According to PBEsol + Kubo-Greenwood, randomly distributed substitutional Ga on Al sites in cubic Al3Sc in Pm-3m (concentration 33% on the aluminum sublattice, 25.0 per 100 sites overall, frozen ions, orientationally averaged) (remark: the extrapolation to zero broadening is over 20% unsure) has a ρ0 of 5.4 μΩ cm and a ρ_res/c (c = defect concentration) of 0.22 μΩ cm per % of sites.

According to r2SCAN + Kubo-Greenwood on PBEsol geometries, randomly distributed substitutional Cl on Co sites in cubic CoSi2 in Fm-3m (concentration 17% on the cobalt sublattice, 5.8 per 100 sites overall, frozen ions, orientationally averaged) (remark: over 15% unsure, as the sampled cells differ; many defects may have changed form on relaxing; not fully relaxed) has a ρ0 of 224 μΩ cm and a ρ_res/c (c = defect concentration) of 39 μΩ cm per % of sites.

According to PBEsol + Kubo-Greenwood, antisite disorder in Al3Y in P63/mmc (long-range order parameter 0.75, where 1 is ordered and 0 random, atoms at rest, averaged over directions) (remark: not checked against measurements; the lattice partly rebuilt itself on relaxing) has a ρ0 of 102 μΩ cm.

According to PBEsol + Kubo-Greenwood, randomly distributed substitutional Sn on Si sites in orthorhombic NiSi in Pnma (concentration 12% on the silicon sublattice, 6.2 per 100 sites overall, frozen ions, orientationally averaged) (remark: the extrapolation to zero broadening is over 20% unsure) has a ρ0 of 14.5 μΩ cm and a ρ_res/c (c = defect concentration) of 2.3 μΩ cm per % of sites.

At the r2SCAN + Kubo-Greenwood on PBEsol geometries level, randomly distributed substitutional S on Al sites in cubic NiAl in Pm-3m (concentration 6% on the aluminum sublattice, 2.8 per 100 sites overall, frozen ions, orientationally averaged) shows a ρ0 of 22.5 μΩ cm and a ρ_res/c (c = defect concentration) of 8.0 μΩ cm per % of sites.

According to LDA + Kubo-Greenwood on PBEsol geometries, non-crystalline Ta36Al24C40 (melt-quenched, static structure) (remark: the same calculation in r2SCAN missed its lab check on glasses; some light atoms bonded to each other; a learned potential made the glass) has a ρ_res of 219 μΩ cm.

According to r2SCAN + Kubo-Greenwood on PBEsol geometries, atomic site-swapping disorder in cubic RuAl in Pm-3m (LRO parameter S = 0.91 (S = 1 ordered, S = 0 random), ferromagnetic starting moments, static lattice, direction-averaged, two-current model with spin channels in parallel) (remark: not checked against measurements; spin mixing could raise it; this functional tends to overestimate metals' moments) has a ρ0 of 42.4 μΩ cm.

According to PBEsol + Kubo-Greenwood, randomly distributed substitutional Zn on Cu sites in cubic Cu in Fm-3m (12.0 defects per 100 lattice sites, static lattice, directionally averaged) has a ρ0 of 1.9 μΩ cm and a ρ_res/c (c = defect concentration) of 0.16 μΩ cm per % of sites.

At the r2SCAN + Kubo-Greenwood on PBEsol geometries level, randomly distributed substitutional In on W sites in cubic W in Im-3m (12.0 defects per 100 lattice sites, static lattice, directionally averaged) (remark: spin-orbit coupling, which is left out, would probably raise it) shows a ρ0 of 156 μΩ cm and a ρ_res/c (c = defect concentration) of 13 μΩ cm per % of sites.

At the r2SCAN + Kubo-Greenwood on PBEsol geometries level, randomly placed Zr vacancies in Zr2Si in I4/mcm (6.2 per 100 lattice sites, or 9% of the Zr sites, begun with parallel moments, atoms at rest, averaged over directions, two spin channels in parallel) (remark: spin mixing could raise it; from only one cell; not fully relaxed; this functional tends to overestimate metals' moments; relaxed without spin) shows a ρ0 of 153 μΩ cm and a ρ_res/c (c = defect concentration) of 25 μΩ cm per % of sites.

According to r2SCAN + Kubo-Greenwood on PBEsol geometries, randomly distributed substitutional Ta on Ti sites in cubic TiN in Fm-3m (concentration 6% on the titanium sublattice, 2.9 per 100 sites overall, frozen ions, orientationally averaged) (remark: the extrapolation to zero broadening is over 20% unsure; spin-orbit coupling, which is left out, could raise it) has a ρ0 of 1.5 μΩ cm and a ρ_res/c (c = defect concentration) of 0.52 μΩ cm per % of sites.

At the PBEsol + Kubo-Greenwood level, randomly placed Cu atoms on Ru sites in Ru in P63/mmc (6.2 per 100 lattice sites, atoms at rest, averaged over directions) shows a ρ0 of 26.6 μΩ cm and a ρ_res/c (c = defect concentration) of 4.3 μΩ cm per % of sites.

According to r2SCAN + Kubo-Greenwood on PBEsol geometries, random vacancies on the Al sublattice of cubic Al2Sc in Fd-3m (concentration 9% on the aluminum sublattice, 5.9 per 100 sites overall, frozen ions, orientationally averaged) has a ρ0 of 78.9 μΩ cm and a ρ_res/c (c = defect concentration) of 13 μΩ cm per % of sites.

According to r2SCAN + Kubo-Greenwood on PBEsol geometries, randomly placed Mo atoms on Ir sites in Ir in Fm-3m (12.0 per 100 lattice sites, atoms at rest, averaged over directions) (remark: spin-orbit coupling, which is left out, would probably raise it) has a ρ0 of 22.3 μΩ cm and a ρ_res/c (c = defect concentration) of 1.9 μΩ cm per % of sites.

According to r2SCAN + Kubo-Greenwood on PBEsol geometries, randomly placed Mo atoms on Ti sites in TiSi2 in Fddd (6.2 per 100 lattice sites, or 19% of the Ti sites, atoms at rest, averaged over directions) (remark: the extrapolation to zero broadening is over 20% unsure) has a ρ0 of 50.4 μΩ cm and a ρ_res/c (c = defect concentration) of 8.1 μΩ cm per % of sites.

At the r2SCAN + Kubo-Greenwood on PBEsol geometries level, atomic site-swapping disorder in tetragonal LaSi2 in I41/amd (long-range order parameter S = 0.74, with 1 fully ordered and 0 fully disordered, static lattice, directionally averaged) (remark: not checked against measurements; from only two cells; the lattice partly rebuilt itself on relaxing; a cell changed shape, which a film might not allow; not fully relaxed) shows a ρ0 of 134 μΩ cm.